First-principles data

With hybrid DFT (HSE06), we obtain for Sc<sub>3</sub>Zn in I4/mmm (remark: doubtful: it relaxed to a cell whose proportions differ from the given one's by over 8%) a lowest optical phonon at the zone centre (negative if imaginary) of 100.2 cm⁻¹.